Within LAK on r²SCAN geometries, an O atom (bonded to 1 Ga and 2 Zn; 3.47 Å from the defect) at interstitial H (charge -1; as a hydroxyl; nearest metals Ga at 2.3 Å, Zn at 2.5 Å, Ga at 2.7 Å, Ga at 2.8 Å and Zn at 3.0 Å) in amorphous InGaZnO4 of low density (4.75 g/cm³) (remark: such values missed their lab check; a learned potential made the glass; it may ionize in a larger cell; metals trap two of the electrons, and in HSE06 such forms are almost never as stable as charge +1; includes a lasting rearrangement of the glass) is found to have a C_Q(¹⁷O) of 3.37 MHz.